Computed values

As₂Cd₂SSr₂ (R-3m), neutral vacant S site (Va_S) by r2SCAN+rVV10 -> ΔM_tot per vacancy 0.00 μB
CrO₂₄Sr₇Ta₄V₄ (P1) by r2SCAN+U -> largest site-resolved magnetic moment 3.14 μB, μ_0M_s 0.00 T, FM stabilisation energy against the most favourable competing order -6.6 meV per magnetic atom
ZnTa2O6 (P42/mnm) by G0W0 with spin-orbit coupling -> computed energy gap 4.77 eV [expt.: ZnTa2O6 (Pbcn): band gap = 4.36 eV]
Sr4VO6 (R-3c) by r2SCAN -> largest site-resolved magnetic moment 0.78 μB, μ_0M_s 0.00 T, FM stabilisation energy against the most favourable competing order -4.8 meV per magnetic atom
Y2NiCu3 (P21/m) by PBEsol -> bulk modulus B 99 GPa
AsSe₂ (C2/m) by r2SCAN+rVV10 -> formation energy -0.04 eV per atom
ScCo3B2 (P6/mmm) by PBEsol -> rigidity modulus 142 GPa, Young's modulus (Y) 357 GPa
HfCoAs (Pnma) by r2SCAN -> net magnetic moment μ 0.00 μB per atom
Rb2Hf6Ti9C12O6 (P-31m) by r2SCAN -> computed energy gap 0.00 eV
Co2NiPt3 (P-3m1), (0001) surface by r2SCAN -> specific surface energy 1.18 J/m2
HfO₄V (Cmmm) by r2SCAN -> net magnetic moment μ 0.00 μB per atom
As₂₆CsLa₂₇ (Pm-3m), (111) facet by r2SCAN+rVV10 (remark: perhaps lowered by a distortion) -> specific surface energy 0.81 J/m2
NiPrSb₂ (P4/nmm) by r2SCAN -> formation energy -0.81 eV per atom
KO₆ThTiY (P4/nmm) by r2SCAN+rVV10 -> rigidity modulus 60 GPa, Young's modulus (Y) 157 GPa
BiFe₄Ga (P-62m) by r2SCAN -> formation energy 0.12 eV per atom
CoMn₂SnTi₄ (R-3m) by r2SCAN -> rigidity modulus 50 GPa, Young's modulus (Y) 128 GPa